Computed values

compound  symmetry  system  method  result
TiTaO4  P21/c  -  SevenNet-0 (machine-learned potential)  K_0 197 GPa
platinum digermanide  Pnnm  (010) facet, 12.4 Å film  RPBE  D(E) averaged from about 0.2 eV below to about 0.2 eV above E_F 0.418 states/eV per atom